diamond cubic Si, point defect B$_{i}$, charge 0, spin 1/2, about Cs symmetry, nucleus: Si with 4 Si at 2.33 to 2.36 Å, 3.26 Å from the atom with the most spin; DFT-HSE06 (remark: this charge is never the stable one; the isotropic part lacks core polarization); principal ²⁹Si hyperfine value (smallest in size): -59.4 MHz; principal ²⁹Si hyperfine value (middle in size): -60.3 MHz; principal ²⁹Si hyperfine value (largest in size): -113 MHz
a free-standing (111) film of 5 cation layers cut from non-polar orthorhombic (Pbcn) ZrO2, indexed on a 5.0 × 5.6 × 5.2 Å cell, with 1 HF taken up on each face per 48 Å² cell; LDA on r2SCAN+rVV10 geometries (remark: not checked against measurements); energy of the crystal that it was cut from relative to the bulk monoclinic (P21/c) phase: 198.1 meV per cation
amorphous phase of In-Ga-Zn-O with 2:1:1 cation stoichiometry, O atom (bonded to 3 In and 1 Ga; 3.33 Å from the defect) at interstitial H (charge -1; as a hydroxyl; nearest metals Ga at 2.5 Å, Ga at 2.6 Å, In at 2.8 Å, Ga at 3.1 Å and Ga at 3.1 Å); HSE06 on r2SCAN geometries (remark: such values missed their lab check; a learned potential made the glass; it may ionize in a larger cell; metals trap two of the electrons, and in HSE06 such forms are almost never as stable as charge +1; includes a lasting rearrangement of the glass); quadrupole coupling C_Q of ¹⁷O: 1.80 MHz
the gas-phase dissociation tBu-amd → (CH3)3CNCNC(CH3)3 + CH3, parent molecule: the neutral radical of the N,N'-di-tert-butylacetamidinato ligand; B2GP-PLYP-D3(BJ)//ωB97X-D3(BJ) (remark: not checked against measurements); bond dissociation energy at 0 K: 0.35 eV
amorphous InGaZnO4 of low density (4.75 g/cm³), O atom (bonded to 1 In, 1 Ga and 1 Zn; 2.78 Å from the defect) at interstitial H (charge -1; as H on metal; nearest metals In at 1.8 Å, Ga at 2.8 Å, In at 3.1 Å, In at 3.1 Å and Zn at 3.2 Å); DFT-r2SCAN (remark: not checked against measurements; a learned potential made the glass; usually not the lowest form at this charge; without the cell's charged background, about 0.2 eV higher per unit of positive charge; with the core hole its sign may differ); initial-state O 1s binding-energy shift (relative to its element's mean in the defect-free film): -0.69 eV; initial-state O 1s binding-energy shift (relative to the same atom without the defect): -0.51 eV
amorphous phase of In-Ga-Zn-O with 1:1:2 cation stoichiometry, O atom (bonded to 1 In, 1 Ga and 1 Zn; 2.86 Å from the defect) at interstitial H (charge +1; as a hydroxyl; nearest metals Ga at 2.5 Å, Zn at 2.6 Å, Zn at 2.6 Å, Ga at 2.7 Å and In at 2.7 Å); DFT-r2SCAN (remark: such values missed their lab check; a learned potential made the glass); quadrupole coupling C_Q of ¹⁷O: -2.92 MHz; field-gradient asymmetry η: 0.72
cyclo[C(C(C)(CH3))CCC(C)CHCH] adsorbed on Ru(0001); RPBE//rev-vdW-DF2 (remark: the same calculation in rev-vdW-DF2 missed its lab check); formation energy (against CH4(g) and H2(g)): 13.64 eV
aqueous reaction in which the HO$_{2}$⁻ anion oxidizes the silicon–germanium bond of the SiGe model cluster SiHF$_{2}$-GeH$_{3}$, 3 further explicit waters, etchant at 1 mol/L, multistep oxidation; r2SCAN-D4/SMD//B3LYP-D4 (remark: this method missed its lab check; the change with temperature is unreliable; ωB97M-V's barriers for Ge and SiGe are far above those from measured etch rates); log10 of the Eyring rate per bond in s⁻¹ (80 °C, 1 mol/L of etchant): 8.2
zinc-blende Si$_{0.5}$Ge$_{0.5}$ in F-43m, C$_{Si}$-V$_{Si}$ pair, an ordered alloy, charge -1, spin 1/2, about Cs symmetry, nucleus: Ge with 1 C at 2.09 Å and 2 Si at 2.50 to 2.51 Å, 3.53 Å from the atom with the most spin; DFT-HSE06 (remark: the ground state is unsure; may be spin-contaminated; rough, as it's sensitive to the k-mesh; the isotropic part lacks core polarization); principal ⁷³Ge hyperfine value (smallest in size): 139 MHz; principal ⁷³Ge hyperfine value (middle in size): 140 MHz; principal ⁷³Ge hyperfine value (largest in size): 174 MHz
amorphous HfO$_{2}$ surface bearing 6.7 OH groups per nm², reaction PH2(tBu) → PH(tBu)* + H* (PH2(tBu) = (tert-butyl)phosphine), 1.19 nm² cell, gas at 10 Pa; transition-state theory on HSE06-D3(BJ)//r2SCAN+rVV10 (remark: r2SCAN+rVV10 missed its lab check on sticking probabilities; from a constrained structure, not a true saddle; one patch of a glass that a learned potential made; other bonds change too; the product can fall back, so it assumes a further step that takes 1 s; with estimated vibrations); log10 of the net rate per site in s⁻¹, ignoring competing reactions (150 °C): -22.0; log10 of the net rate per site in s⁻¹, ignoring competing reactions (250 °C): -19.8; log10 of the net rate per site in s⁻¹, ignoring competing reactions (350 °C): -18.8; log10 of the net rate per site in s⁻¹, ignoring competing reactions (450 °C): -18.1
stack of MoSe2, MoSe2 and WSe2 (bottom to top) in AbA BcB CbC stacking, sites lettered from the bottom, anions in capitals, strained to a common lattice; DFT (LDA) (remark: not checked against measurements); spacing between the facing atomic planes of layers 1 and 2 (from the bottom): 3.042 Å; spacing between the facing atomic planes of layers 2 and 3 (from the bottom): 3.056 Å
free-standing pristine monolayer 1H-WSe2, in a periodic sheet of 81 atoms; r2SCAN+rVV10; net spin moment: 0.00 μB; radius of the widest straight channel through the sheet (to the nuclei): 1.91 Å
hexagonal SiC in P6$_{3}$mc, 4H polytype, in tension along [0001], other stresses relaxed; DFT-r2SCAN; distance between the Si-C neighbours that the load stretches most (at 0% tensile strain): 1.894 Å; distance between the Si-C neighbours that the load stretches most (at 1% tensile strain): 1.909 Å; distance between the Si-C neighbours that the load stretches most (at 2.5% tensile strain): 1.932 Å; distance between the Si-C neighbours that the load stretches most (at 5% tensile strain): 1.977 Å; distance between the Si-C neighbours that the load stretches most (at 7.5% tensile strain): 2.025 Å; distance between the Si-C neighbours that the load stretches most (at 10% tensile strain): 2.084 Å
pristine Mo(110), reaction MoO2Cl2 → MoO2Cl* + Cl* at a full inhibitor layer of aniline (bound by aniline → C6H6N* + ½ H2; 2.6 per nm²), less one molecule per cell,, 1.54 nm² cell, gas at 10 Pa; transition-state theory on r2SCAN+rVV10 (remark: not checked against measurements; with estimated vibrations); Arrhenius activation energy of the reaction from the adsorbed state (400 °C): 0.17 eV; log10 of the prefactor of the reaction from the adsorbed state in s⁻¹ (400 °C): 13.2; log10 of the rate constant of the reaction from the adsorbed state in s⁻¹ (400 °C): 11.9; log10 of the reverse rate constant in s⁻¹ (400 °C): 12.2; log10 of the forward rate per site in s⁻¹, ignoring the reverse reaction (400 °C): 4.2
gaseous [ZnF2]2, name: zinc difluoride dimer; binary-encounter-Bethe (BEB) theory on Hartree-Fock orbitals with an ωB97M-V threshold (remark: not checked against measurements; its ionization threshold is unsure); total electron-impact ionization cross section at 15 eV: 0.177 Å²; total electron-impact ionization cross section at 20 eV: 1.15 Å²; total electron-impact ionization cross section at 30 eV: 3.60 Å²; total electron-impact ionization cross section at 50 eV: 6.57 Å²; total electron-impact ionization cross section at 70 eV: 7.99 Å²; total electron-impact ionization cross section at 100 eV: 8.82 Å²
In(OH)$_{2}$(H$_{2}$O)-AsH$_{2}$ in water, before any attack on the bond shown by the dash; B3LYP-D4/C-PCM; In-As distance (bond to the leaving group): 2.590 Å
Rh in Fm-3m, step along [010] on the (100) surface, unreconstructed, one layer high, from the vicinal (401) surface with terraces 7.5 Å wide, mean over the Rh atoms with 8 neighbours within 3.20 Å; DFT-PBEsol; outward displacement from the bulk site (normal to the vicinal surface): -0.10 Å; mean change in its bond lengths from the bulk: -1.4 %; centre of its occupied d states (relative to the Fermi level): -2.45 eV
amorphous SiO$_{2}$ surface bearing 4.1 OH groups per nm², reaction O-H* + Ta(NtBu)(NMe2)3 → O-Ta(NtBu)(NMe2)2* + HNMe2 (Ta(NtBu)(NMe2)3 = (tert-butylimido)tris(dimethylamido)tantalum), 1.45 nm² cell, gas at 10 Pa; transition-state theory on HSE06-D3(BJ)//r2SCAN+rVV10 (remark: r2SCAN+rVV10 missed its lab check on sticking probabilities; a lower path may exist; one patch of a glass that a learned potential made; the saddle may be that of another motion; the slab has a lower form); log10 of the net rate per site in s⁻¹, ignoring competing reactions (150 °C): 4.1; log10 of the net rate per site in s⁻¹, ignoring competing reactions (250 °C): 4.1; log10 of the net rate per site in s⁻¹, ignoring competing reactions (350 °C): 4.0; log10 of the net rate per site in s⁻¹, ignoring competing reactions (450 °C): 3.9
Ga dangling bond (backed by three N) with added Cl near the interface of Al2SiO5 on GaN(0001), 0.8 Å into the GaN from interface 1, the Ga face, (0001), of GaN against Al2SiO5; TASK (remark: one site in one model; one charge is only metastable; a lower structure may be missing; the passivant also bonds to other atoms; includes a wider rearrangement of the stack; the same calculation in HSE06 missed its lab check); transition level above valence band of GaN (+2/0): -0.06 eV; transition level above valence band of GaN (+1/0): -0.43 eV
gaseous ScOBr, name: bromooxoscandium; ωB97M-V//ωB97X-D3(BJ); Sc 4s share of the extra electron's orbital in the relaxed anion: 61 %; Sc 3d share of the extra electron's orbital in the relaxed anion: 10 %; share of the extra electron's orbital in the relaxed anion that lies outside the free atoms' occupied shells: 24 %; root-mean-square radius of the extra electron's orbital in the relaxed anion: 2.4 Å
β-Si3N4 in P63/m, As on Si's site, net spin 1 μB at charge -2 and 0 μB at charge -3; DFT-r2SCAN (remark: it has rearranged away from the named sites; one charge is never the lowest (negative U); such values missed their lab check); emission width at 0 K (hole capture at charge -3): 0.56 eV
beta-Ga2O3 in C2/m, As on O's site, on the O site with 4 Ga neighbours at a mean 2.01 Å, net spin 1 μB at charge +4 and 0 μB at charge +3; DD-r2SCAN (remark: it has rearranged away from the named sites; one charge is never the lowest (negative U); an unsure charge correction); mass-weighted displacement ΔQ between the charge states (+4/+3): 6.74 amu^½ Å; largest displacement of an atom between the charge states (+4/+3): 0.70 Å
second transition state in the aqueous cleavage of the Si-O bond of Si(OSiH3)2(CH3)-OSiH3 (a cluster model of a low-k organosilicate) by water (helped by H2PO4⁻), 3 further explicit waters, etchant at 1 mol/L, associative path; at this point: H transfer; B3LYP-D4/C-PCM; Si-O distance (bond to the leaving group): 1.820 Å; magnitude of the imaginary frequency: 609 cm-1
amorphous Al$_{2}$O$_{3}$ surface bearing 7.2 OH groups per nm², reaction C4H12NSi* + H2 → C4H13NSi + H* at a full inhibitor layer of bis(dimethylamino)dimethylsilane (bound by SiMe2(NMe2)2 + H* → SiC4H12N* + C2H7N; 1.8 per nm²), 1.11 nm² cell, gas at 10 Pa; transition-state theory on HSE06-D3(BJ)//r2SCAN+rVV10 (remark: r2SCAN+rVV10 missed its lab check on layers' densities and losses; one patch of a glass that a learned potential made; the slab has a lower form; with estimated vibrations); log10 of the rate constant of the reaction from the adsorbed state in s⁻¹ (250 °C): -10.7
tetragonal Y$_{3}$Ni$_{4}$B$_{4}$C$_{3}$ in I4/mmm, r2SCAN structure; r2SCAN with spin–orbit coupling; ballistic conductance per area (across the (001) plane): 0.278 ×10¹⁵ S/m²; ballistic conductance per area (across the (100) plane): 0.382 ×10¹⁵ S/m²; ballistic conductance per area (across the (110) plane): 0.417 ×10¹⁵ S/m²; ballistic conductance per area (across the (101) plane): 0.381 ×10¹⁵ S/m²; ballistic conductance per area (across the (111) plane): 0.416 ×10¹⁵ S/m²
Ti(NH)Cl$_{4}$*-to-Ti(HCl)NCl$_{3}$* step over the N/Ti-terminated TiN(100) facet; rev-vdW-DF2 (remark: this method puts whole depositions too far uphill); reaction energy (each species adsorbed separately): 1.38 eV
gaseous AlCl2, name: aluminium dichloride; ωB97M-V//ωB97X-D3(BJ); Al 3s share of the orbital emptied by vertical ionization: 48 %; Cl 3p share of the orbital emptied by vertical ionization: 26 %; Al 3p share of the orbital emptied by vertical ionization: 19 %; share of the orbital emptied by vertical ionization that lies outside the free atoms' occupied shells: 6 %; root-mean-square radius of the orbital emptied by vertical ionization: 1.8 Å
the reaction CH3N(C)CH2CH2NCH2* → CH3N(C)CH2CH2NCH* + H* on Al/Ni-terminated NiAl(110); rev-vdW-DF2 (remark: this method missed its lab check); activation barrier from the adsorbed reactant: 0.53 eV
RuAl(110) + 8.0 S/nm² (adsorbed on the bare surface), 1.00 nm² cell; r2SCAN+rVV10 (remark: r2SCAN+rVV10's magnetism here may be an artefact; this method missed its lab check on level shifts); work function: 5.53 eV; change in work function from the unmodified surface: 0.70 eV
perovskite LaLuO3, stress-free, space group Pnma, pseudocubic axes a ≤ b ≤ c; DFT (LDA) (remark: the same calculation in PBEsol on the r2SCAN+rVV10 structure missed its lab check); optical permittivity along a: 4.52; optical permittivity along b: 4.73; optical permittivity along c: 4.73
orthorhombic Lu$_{3}$Pd$_{2}$Ga$_{9}$ in Immm, r2SCAN structure, axes a < b < c; HSE06 + Boltzmann transport with a constant relaxation time (remark: the same calculation in r2SCAN missed its lab check on Hall coefficients for a constant mean free path; a component's sign depends on the scattering that is assumed); ordinary weak-field Hall coefficient at 295 K (negative if electron-like) (field along a): 7.69 ×10⁻¹⁰ m³/C; ordinary weak-field Hall coefficient at 295 K (negative if electron-like) (field along b): 6.08 ×10⁻¹⁰ m³/C; ordinary weak-field Hall coefficient at 295 K (negative if electron-like) (field along c): 1.30 ×10⁻¹⁰ m³/C; ordinary weak-field Hall coefficient at 295 K (negative if electron-like) (averaged over directions): 5.02 ×10⁻¹⁰ m³/C
initially bare Cu(111), then modified (added Cl: 4.6 per nm²), recoil ejection of Cl from the surface, kick along the outward normal to the Cl atom, which has 3 Cl-Cu bonds to the surface and is outermost, 0.66 nm² cell at 0 K; DFT-r2SCAN; mean length of its Cl-Cu bonds to the surface (before the kick): 2.37 Å; Bader charge of the kicked Cl (before the kick): -0.52 e; mean Bader charge of the Cu bonded to it (before the kick): 0.14 e